Calculated properties

| formula | space group | case | functional | surface energy per unit area [J m⁻²] | observed |
|---|---|---|---|---|---|
| ZrNi3Ga2 | P63/mmc | (0001) surface | r²SCAN | 1.73 | - |
| YSiH | Cmcm | (021) surface | r²SCAN | 1.04 | - |
| WZ indium(III) phosphide(11-20) surface | - | - | r2SCAN+rVV10 | 0.77 | InP (F-43m): surface energy = 0.86 J/m² ((110) face, fracture surface energy) |
| Fe3Al13 | R3c | (13-41) surface, no spin | r²SCAN | 1.53 | - |